Computed values

Task: estimate the r²SCAN+rVV10 result for AlN (wurtzite), Sc content 27.1% of cation sites ((0001) film at +1% biaxial strain, one quasi-random Al35Sc13N48 cell, single domain) (remark: not checked against measurements).
Answer: piezoelectric strain coefficient d33,f of a clamped thin film, normal to the film plane 11.95 pm/V

Q: What does HSE give for wurtzite Al0.67Sc0.33N with Zn on 8.33% of the cation sites and Hf on 8.33% of the cation sites (stress-free, one quasi-random Al24Sc16Hf4Zn4N48 cell, single domain) (remark: the same calculation in r2SCAN+rVV10 missed its lab check; functionals disagree widely)?
A: The d33,f of a substrate-clamped film along the c axis is 19.68 pm/V.

Task: estimate the r²SCAN+rVV10 result for AlN (wurtzite), Lu content 33.3% of cation sites ((0001) film at 0% biaxial strain, one quasi-random Al32Lu16N48 cell, single domain) (remark: this method missed its lab check).
Answer: piezoelectric strain coefficient d33,f of a clamped thin film, normal to the film plane 9.46 pm/V

Task: estimate the r²SCAN+rVV10 result for polar orthorhombic (Pca21) ZrO2 with Ba on 6.25% of the cation sites and compensating vacancies on 3.12% of the O sites ((111) film at +2% biaxial strain, one quasi-random Zr30Ba2O62 cell, single domain, axis 1 the long one and 3 along the polarization as counted from fluorite) (remark: not checked against measurements; the polar phase is strongly distorted).
Answer: piezoelectric strain coefficient d33,f of a clamped thin film, normal to the film plane 4.06 pm/V